A (100) slab of HfZrMo (t ≈ 8 Å, outermost Zr atoms replaced with Sc) was studied in HISS, where its density of states N(E) averaged over approximately EF ± 0.2 eV equals 0.773 states/eV per atom.

hexagonal TaVB4 [P6/mmm, No. 191] was studied in optB88-vdW, where its density of states N(E) averaged over approximately EF ± 0.2 eV equals 0.410 states/eV per atom.

The (110) surface of BaSr4Ca8 [C2/m] (5.2 Å film) was studied in hybrid DFT (HSE06), where its density of states N(E) averaged over approximately EF ± 0.2 eV equals 1.075 states/eV per atom.

The (110) surface of TaRu2In [Fm-3m] (8.9 Å film) was studied in DFT (PBEsol) (remark: doubtful), where its density of states N(E) averaged over approximately EF ± 0.2 eV equals 0.619 states/eV per atom.

Within DFT (r2SCAN), PdNi7 [R-3m] is found to have a density of states N(E) averaged over approximately EF ± 0.2 eV of 1.241 states/eV per atom, a DOS spin polarization near EF of -75.94 % and a largest single-site spin moment (m_max) of 0.837 μ_B.

The (100) surface of In3B2PAs4 [Imm2] (7.6 Å film) was studied in DFT (LDA), where its density of states N(E) averaged over approximately EF ± 0.2 eV equals 0.121 states/eV per atom.

Within DFT (r2SCAN), a (100) slab of SnTe5 (t ≈ 11 Å, outermost Te atoms replaced with S) is found to have a density of states N(E) averaged over approximately EF ± 0.2 eV of 0.483 states/eV per atom.

Within hybrid DFT (HSE06), cubic ScHfIrCu (110) [F-43m, No. 216] (thickness t = 6.8 Å) is found to have a density of states N(E) averaged over approximately EF ± 0.2 eV of 0.477 states/eV per atom.